First-principles data

crystal  case  theory  remark  result
gaseous SnCl4(NMe3)⁻  doublet, anion of: tetrachloro(trimethylamine)tin  ωB97X-D3(BJ)  -  largest ∠Cl–Sn–N 178 degrees
amorphous Al2O3 with 7.2 OH per nm²  reaction O-[C3H9Si]* + MoCp2H2 → O-MoH(C5H5)2* + [C3H9Si]H (MoCp2H2 = bis(cyclopentadienyl)dihydridomolybdenum) at a full inhibitor layer of (dimethylamino)trimethylsilane (bound by SiMe3(NMe2) + H* → SiC3H9* + C2H7N; 2.7 per nm²), 1.11 nm² cell, gas at 10 Pa  transition-state theory on rev-vdW-DF2//r²SCAN+rVV10  not checked against measurements; from a constrained structure, not a true saddle; one patch of a glass that a learned potential made; the slab has a lower form; with estimated vibrations  Arrhenius activation energy referenced to the adsorbed state at 250 °C 3.50 eV; log k (base 10, k in s⁻¹) for the surface reaction from the adsorbed state at 250 °C -21.4; lg(k$_{rev}$/s⁻¹), T = 250 °C -4.8; log10 of the reactive sticking coefficient at 250 °C -33.9
gaseous WOCl  name: chlorooxotungsten  r²SCAN-D4//ωB97X-D3(BJ)  not checked against measurements; a ground state's spin is unsure  adiabatic electron affinity E$_{ea}$ 1.50 eV; VDE of the anion 1.62 eV
atomic O adsorbed on clean Cu(110)  coverage 0.93 per nm²  vdW-DF2  -  shortest bond from adsorbate O to surface Cu 2.07 Å
the reaction BHCl2* → BHCl* + Cl* on Ir(111)  -  optB88-vdW//rev-vdW-DF2  the same calculation in rev-vdW-DF2 missed its lab check  energy barrier for the surface reaction from the adsorbed initial state 0.13 eV; apparent activation barrier, referenced to the gas-phase reactant -1.12 eV
4H-SiC  Cr replacing Si, on the 2b site with 4 C neighbours at a mean 1.89 Å  r2SCAN meta-GGA  -  unpaired electron count at charge +2 0.0; unpaired electron count at charge +1 1; unpaired electron count at charge 0 2; unpaired electron count at charge -1 3; Cr local moment for q = +1 (PAW sphere) 1.13 μB; Cr local moment for q = 0 (PAW sphere) 1.89 μB
interstitial Zn in amorphous Ta$_{4}$N$_{5}$  relaxed from the largest voids, mean over sites  r2SCAN meta-GGA  not checked against measurements; a learned potential made the glass; the glass settled further at some sites  E$_{sol}$ (ref. bulk Zn) 1.10 eV
electron-impact ion-pair formation from gas-phase TiCl$_{3}$(NC$_{4}$H$_{8}$) giving TiCl$_{2}$(NC$_{4}$H$_{8}$)⁺ and Cl⁻  ligand: pyrrolidino  ωB97M-V//ωB97X-D3(BJ)  not checked against measurements  thermochemical reaction threshold ΔE(0 K) 7.99 eV
surface reaction MoCl$_{2}$_ads → MoCl_ads + Cl_ads on single-crystal Mo(321)  -  optB88-vdW//rev-vdW-DF2  this method puts whole depositions too far uphill  Δ$_{r}$E for separately adsorbed species -0.35 eV
N on O's site in amorphous InGaZnO4  at an O site originally bonded to Ga at 1.93 Å, Zn at 1.95 Å, Ga at 1.97 Å  DD-PBE0  a learned potential made the glass; not checked against measurements, and a related check on crystals missed; a single hole may be bound too weakly; one site in one model  E$_{c}$ − ε(0/−1) 0.70 eV; ε(0/−1) − E$_{v}$ 2.90 eV
the reaction CN* → C* + N* on Ru(10-11)  -  r²SCAN+rVV10//rev-vdW-DF2  not checked against measurements  Δ$_{r}$E for separately adsorbed species -1.04 eV
amorphous oxide with a metal composition of In:Ga:Zn = 3:1:1  O atom (bonded to 4 In; 3.01 Å from the defect) at an O vacancy (charge 0; the missing O was bonded to 2 In, 1 Ga and 1 Zn; nearest metals In at 1.4 Å, Ga at 1.7 Å, Zn at 2.5 Å, In at 2.5 Å and In at 3.7 Å)  HSE06 on r²SCAN geometries  such values missed their lab check; a learned potential made the glass  NQCC C_Q for ¹⁷O -1.68 MHz